DFT results

| Formula | Space group | Functional | Average interband dielectric loss factor ε″ over the 800–2500 nm band |
|---|---|---|---|
| La3Pt4As2 | No. 12 | DFT (r2SCAN) | 25 |
| Pd6AgAs | C2/m | DFT (r2SCAN) | 41 |
| BaIr2Sn2 | I4/mmm | DFT (r2SCAN) | 21 |
| La2ZrPt3Si4 | No. 115 | DFT (r2SCAN) | 25 |
| ErMo6Se8 | R-3 | DFT (r2SCAN) | 3.8 |
| Pd7InGa2 | No. 139 | DFT (r2SCAN) | 43 |
| Ti2GaSi | No. 38 | DFT (r2SCAN) | 29 |
| La3MgIn2 | No. 123 | DFT (r2SCAN) | 36 |
| VRuRhGe | No. 119 | DFT (r2SCAN) | 29 |
| Ti3Rh5Pd | No. 193 | DFT (r2SCAN) | 28 |
| La3Mg3PtIn2 | No. 189 | DFT (r2SCAN) | 33 |
| BeZrTe | No. 65 | r2SCAN+rVV10 | 8.5 |
| ScNi2P2 | No. 139 | DFT (r2SCAN) | 31 |
| Zr3CBi | Cmmm | DFT (r2SCAN) | 29 |
| Ti2MnRh | No. 123 | DFT (r2SCAN) | 43 |
| CaPd9In2 | No. 123 | DFT (r2SCAN) | 42 |
| TaVGe | No. 129 | DFT (r2SCAN) | 41 |
| SrAu8Al4 | I4/mmm | DFT (r2SCAN) | 50 |
| HfRuB4 | No. 65 | DFT (r2SCAN) | 27 |
| Pd5AgAs2 | No. 71 | DFT (r2SCAN) | 45 |
| V5FeIr4 | No. 123 | DFT (r2SCAN) | 42 |
| HfTiZn | P4/nmm | DFT (r2SCAN) | 24 |
| Zr3Ni3Ga8 | No. 12 | DFT (r2SCAN) | 39 |
| MgAg9Zn2 | No. 123 | DFT (r2SCAN) | 12 |